Simulation summary

1. amorphous InGaZnO4 of low density (5.24 g/cm³), O atom (bonded to 2 In and 1 Ga; 3.72 Å from the defect) at interstitial H (charge -1; as H on metal; nearest metals In at 1.8 Å, In at 1.9 Å, Zn at 2.6 Å, Ga at 2.8 Å and In at 3.4 Å): r2SCAN (remark: such values missed their lab check; a learned potential made the glass; usually not the lowest form at this charge; includes a lasting rearrangement of the glass) ¹⁷O quadrupole coupling constant (C_Q) 5.37 MHz, quadrupole asymmetry parameter η 0.39